Computed values

Task: estimate the HSE06 ΔSCF on r²SCAN+rVV10 geometries result for a C atom (in C4H12NO3Si; bonded to 2 H, O and N) of the adsorbed product of the step O-SiMe2(NMe2)* + O3 → O-SiMe2(NMeCH2-OOOH)* (earlier: SiMe2(NMe2)2 binds at O-H and loses NMe2 as HNMe2) on α-cristobalite SiO2(101) with 4.9 single silanols per nm² (coverage 0.61 per nm²) (remark: its lab check passed, but had no case like this; the product may have lower forms).
Answer: C 1s BE (vs. E_vac of the adsorbate-free surface, one-point calibration to experiment) 293.44 eV

Task: estimate the PBEsol ΔSCF on r²SCAN+rVV10 geometries result for a C atom (bonded to 3 H and N; one of 6 alike) of intact adsorbed Al(NMe2)3 on bare Ru(0001) (coverage 0.99 per nm²) (remark: its lab check passed, but had no case like this).
Answer: C 1s core-level binding energy relative to E_F (calibrated against one experimental peak) 285.32 eV